Calculated properties

A substitutional Sr impurity at the La site paired with a substitutional Y impurity at the La site (Sr_La–Y_La) in A-type La2O3 (charge 0, spin 1/2, about C1 symmetry, nucleus: La with 7 O at 2.36 to 2.73 Å, 2.66 Å from the atom with the most spin) was studied in PBEsol on HSE06 geometries (remark: a lower, rearranged state exists; the isotropic part lacks core polarization), where its A_iso(¹³⁹La) equals -10.2 MHz and its b(¹³⁹La) (A∥ = a_iso + 2b) equals -0.69 MHz.